DFT results

## Si0.5Ge0.5(100)-(2×1), with one H on each dimer atom, etch step (*Ge)2(*GeH)SiH + F2(g) → (*Ge)2SiHF + *GeHF (F2 breaking the Si-Ge dimer bond), at a site where one Si atom starts bonded to H at 1.49, Ge at 2.38, Ge at 2.39, Ge at 2.44 Å, 1.22 nm² cell
ωB97M-V//r2SCAN+rVV10 results
remark: not checked against measurements; one random arrangement of the alloy
reaction energy relative to the separated reactants: -7.16 eV
reaction energy from the separated reactants to the product, at the best site found: -7.34 eV

## amorphous SiO2 with 4.1 OH per 100 Å² of surface, reaction nPrCOOH → C4H7O2* + H* (by O-H scission, opening one of the surface's Si-O bonds; nPrCOOH = butanoic acid), 1.45 nm² supercell
r2SCAN+rVV10 results
remark: this method missed its lab check on barriers; one patch of a glass that a learned potential made; the slab has a lower form
ΔE‡ (from the adsorbed state): 1.16 eV
ΔE‡ relative to the separated reactants: -0.17 eV

## hcp Co [P63/mmc], H migration by the interstitial mechanism, path: the lowest for long-range travel
DFT (PBEsol) results
E_m: 0.62 eV

## vapor-phase elimination of atomic Cl from RuCl3(OH) to give RuCl2(OH)
CCSD(T)//ωB97X-D3(BJ) results
remark: not checked against measurements; some of this molecule's thresholds have a large triples correction; a ground state's spin is unsure
0 K bond dissociation energy: 2.54 eV

## polar orthorhombic (Pca21) Hf0.5Zr0.5O2 with Ga on 6.25% of the cation sites and compensating vacancies on 1.56% of the O sites, stress-free, one quasi-random Hf15Zr15Ga2O63 cell
DFT-LDA results
mean static relative permittivity at constant strain: 24.8
static k value along the long a-axis at fixed strain: 20.5
κ along b (static, fixed strain): 25.5
clamped static relative permittivity along the polar axis c: 28.5

## amorphous Ga-Zn-O with Ga:Zn = 1:1, Zn atom (neighbours O at 1.95, 1.96 and 2.15 Å; H at 1.64 Å; nearest metal Ga at 2.81 Å; 1.64 Å from the defect) at an O vacancy holding one H (charge -1; as H on metal; the missing O was bonded to 2 Ga and 2 Zn; nearest metals Ga at 1.5 Å, Ga at 1.6 Å, Zn at 1.9 Å, Zn at 2.4 Å and Zn at 2.9 Å)
r2SCAN meta-GGA results
remark: not checked against measurements; a learned potential made the glass; metals trap two of the electrons, and in HSE06 such forms are almost never as stable as charge +1; without the cell's charged background, about 0.2 eV higher per unit of positive charge; with the core hole its sign may differ
initial-state chemical shift of the Zn 1s binding energy from its mean in the defect-free film: 0.08 eV
change in the atom's initial-state Zn 1s binding energy on introducing the defect: -0.28 eV

## Σ3 (112)[1-10] symmetric tilt grain boundary in fcc Ag
LAK + Landauer transport results
remark: the same calculation in r2SCAN missed its lab check; a lower structure may exist
RA product: 0.0901 fΩ m²
average reflection probability R: 7.26 %
specific Landauer conductance (per unit area): 0.8057 ×10¹⁵ S/m²

## dissociation step MoO2(HCl)(NH2)(ad) → MoO2(NH2)(ad) + HCl(ad) on β-Mo2N(001) with mixed Mo/N termination
RPBE//rev-vdW-DF2 results
remark: this method puts whole depositions too far uphill; a bond is so stretched that an adsorbate may be little more than its pieces
ΔE_r (each adsorbed species calculated separately): 0.06 eV